F-Ge(110) surface with each top Ge atom singly terminated, etch step (*Ge)(*GeF)2GeF + H2O(g) → (*Ge)(*GeF)2Ge(OH) + HF(g) (H2O replacing F), in-plane cell area of 1.36 nm² by r²SCAN+rVV10 (remark: its k-points omit Γ, so the gap may be too wide) → calculated gap of the thin slab with its surface states (before the step) 2.07 eV, calculated gap of the thin slab with its surface states (after the step, with any gaseous product gone) 2.04 eV
the aqueous equilibrium [CeF3(H2O)4] + F⁻ ⇌ [CeF4(H2O)3]⁻ + H2O by ωB97M-V/C-PCM//B3LYP-D4 with no outer waters (remark: the same calculation in ωB97M-V/SMD missed its lab check) → log10 of the binding constant at 25 °C 11.3
3C-SiC [F-43m], B on C's site next to B on Si's site, 3C polytype, charge +1, spin 1/2, about Cs symmetry, nucleus: Si with 3 C at 1.85 to 1.88 Å and 1 B at 1.99 Å, 1.99 Å from the atom with the most spin, mean of 2 alike by DD-PBE0 on HSE06 geometries (remark: probably depends on the cell's size) → net spin on the atom (in its Voronoi cell) 0.049 electrons
gas-phase dissociation Ta(OEt)2 → Ta(OEt) + OEt by CCSD(T)//ωB97X-D3(BJ) (remark: not checked against measurements; a ground state's spin is unsure; spin-contaminated; a structure keeps a stray imaginary mode) → bond dissociation energy at 0 K 5.46 eV
interstitial H near the SiO2/Si0.75Ge0.25(110) interface, with the Si0.75Ge0.25 strained to Si, on the a-SiO2 side, 0.4 Å from interface 1, bonds to Si: 1 at charge +1, 1 at charge -1 by DFT-HSE06 (remark: one site in one model; this method missed its lab check) → isotropic Si-29 hyperfine coupling of the atom with the most spin (charge state 0) -241.3 MHz
CH4 on the pristine TiO2-terminated (001) surface of tetragonal SrTiO3, undissociated, 0.83 molecules/nm² by r²SCAN+rVV10 (remark: the real surface's reconstruction is left out) → net Bader charge on the adsorbate 0.01 e, vacuum level shift on adsorption -0.19 eV
Si3N4/GaN(1-100) interface with a nearby nitrogen vacancy, 2.5 Å deep in the a-Si3N4 layer measured from interface 2, bonded to 3 Si by HISS (remark: one site in one model; shallow levels aren't counted) → stable charge with the Fermi level at the VBM of GaN 3 e, stable charge with the Fermi level at the CBM of GaN 0.00 e
rhombohedral antimony(III) telluride [R-3m, No. 166], Cr in an interstitial position (Cr_i) by DFT-HSE06 (remark: an unsure finite-size correction; a lower state may be missing; spin-orbit coupling matters here, and is left out; less sure for a partly filled d or f shell; a charge may not be stable; this method missed its lab check) → transition level above valence band (+2/+1) 0.17 eV
Al(CH3)2 adsorbed on Al/Co-terminated CoAl(110) precovered with 6.6 Cl per nm², 0.91 nm² cell by RPBE//rev-vdW-DF2 (remark: the same calculation in rev-vdW-DF2 missed its lab check on clean surfaces) → formation energy (against Al(s), CH4(g) and H2(g)) 0.59 eV
amorphous Ga-Zn oxide (Ga:Zn = 1:5), O atom (bonded to 1 Ga and 3 Zn; 2.83 Å from the defect) at an O vacancy (charge +2; the missing O was bonded to 4 Zn; nearest metals Zn at 2.0 Å, Zn at 2.2 Å, Zn at 2.6 Å, Zn at 2.9 Å and Zn at 3.3 Å) by DFT-r2SCAN (remark: not checked against measurements; a learned potential made the glass; without the cell's charged background, about 0.2 eV higher per unit of positive charge; with the core hole its sign may differ) → initial-state O 1s binding-energy shift (relative to its element's mean in the defect-free film) 0.70 eV, initial-state O 1s binding-energy shift (relative to the same atom without the defect) 0.40 eV
OH adsorbed on the (111) surface of Ir precovered with 2.5 Me-amd per nm², 1.61 nm² cell, Me-amd: N,N'-dimethylacetamidinate by RPBE//rev-vdW-DF2 (remark: the same calculation in rev-vdW-DF2 missed its lab check on clean surfaces; the clean surface's cell may differ in width) → change in adsorption energy from the clean surface (positive if weaker) -0.14 eV
gallium nitride, complex formed by F in an interstitial position and a P-for-N substitution (F_i–P_N), μ_tot(q = +1) = 0 μB, μ_tot(q = 0) = 1 μB by HISS (remark: one charge is never the lowest (negative U); this method missed its lab check) → transition level above valence band (+1/0) 2.23 eV, transition level below conduction band (+1/0) 1.83 eV